Calculated properties

| crystal | symmetry | functional | result |
|---|---|---|---|
| Ba₃CaFe₂O₉ | P6₃/mmc | r²SCAN+U | hole effective mass in the ab plane 2.4 mₑ; hole effective mass along the c axis 4.3 mₑ |
| Ge₃La₃Si | Imm2 | r2SCAN | heat of formation -0.84 eV/atom |